Calculated properties

Task: estimate the DFT-HSE06 result for the (010) surface of Y2AlCrO6 (P21/c) (ending in 2 O over Y, from the bulk band edges).
Answer: conduction band minimum below the vacuum level 1.56 eV

Q: What does r2SCAN with HSE06 band edges give for a boron monovacancy in BaB2Se6 (Cmce, orthorhombic) (remark: further charges may be stable)?
A: The number of unpaired electrons per defect of charge +1 is 0.00, the number of unpaired electrons per defect of charge 0 is 1 and the number of unpaired electrons per defect of charge -1 is 0.00.

Task: estimate the r2SCAN+U result for Sr3InCrO6 (R-3c).
Answer: energy above the ground-state hull 0.0 meV per atom and theoretical density 5.76 g/cc

Task: estimate the r2SCAN with HSE06 band edges result for In on Bi's site in Bi3In5S12 (C2/m) (site 4i at 0.45 0 0.29) (remark: further charges may be stable).
Answer: zero-phonon line for hole capture in charge state -2 1.66 eV, lattice reorganization energy λ (h⁺ capture, initial q = -2) 0.45 eV, ⟨ħω⟩ (h⁺ capture, initial q = -2) 22 meV, lower limit on the Huang–Rhys factor for hole capture by a center of charge -2 20.2, classical energy barrier for hole capture by multiphonon emission at charge -2 0.81 eV and free-to-bound emission peak (radiative hole capture, initial q = -2) 1.20 eV